Simulation summary

r²SCAN gives montroydite (HgO) in Pnma, No. 62 a ρ_calc of 10.74 g/cc and a cohesive energy per atom of 2.05 eV/atom. As measured, it has a density of 11.1 g/cm³ (montroydite, orthorhombic, 277 K) and a cohesive energy of 2.0619 eV per atom (rhombic, 0 K). r²SCAN predicts that Mg2InSbO6 in R3 has a ρ_calc of 5.66 g/cc, a decomposition energy ΔEd (compound minus competing phases) of -3 meV atom⁻¹ and a cohesive energy per atom of 4.77 eV/atom. Measurements on Mg2InSbO6 (rhombohedral Mg3TeO6 type, R-3) find a density of 5.43 g/cm³ (X-ray density). r²SCAN predicts that triclinic SrAs₂S₄ in P1, No. 1 has a ρ_calc of 3.29 g/cc, a decomposition energy ΔEd (compound minus competing phases) of 54 meV atom⁻¹ and a cohesive energy per atom of 3.54 eV/atom. r²SCAN gives Ta7Mo in Cmmm a ρ_calc of 15.97 g/cc, a decomposition energy ΔEd (compound minus competing phases) of 17 meV atom⁻¹, a cohesive energy per atom of 7.72 eV/atom and a Fermi-level density of states of 1.10 per eV per atom. r²SCAN predicts that MAX-phase Cr₂AlC has a ρ_calc of 5.27 g/cc, a decomposition energy ΔEd (compound minus competing phases) of -7 meV atom⁻¹, a cohesive energy per atom of 4.68 eV/atom and a Fermi-level density of states of 0.44 per eV per atom. When it is measured, the density is 5.24 g/cm³ (211 MAX phase). r²SCAN predicts that B2 YCd in Pm-3m has a ρ_calc of 6.41 g/cc, a decomposition energy ΔEd (compound minus competing phases) of -64 meV atom⁻¹, a cohesive energy per atom of 3.00 eV/atom and a Fermi-level density of states of 0.80 per eV per atom. r2SCAN+rVV10 gives rhombohedral YZnPO in R-3m, No. 166 a ρ_calc of 5.13 g/cc, a decomposition energy ΔEd (compound minus competing phases) of -47 meV atom⁻¹ and a cohesive energy per atom of 5.21 eV/atom. r²SCAN gives cubic Gd₂O₃ in Ia-3, No. 206 a ρ_calc of 7.64 g/cc, a decomposition energy ΔEd (compound minus competing phases) of -473 meV atom⁻¹ and a cohesive energy per atom of 7.03 eV/atom. Experimentally, it has a density of 7.61 g/cm³.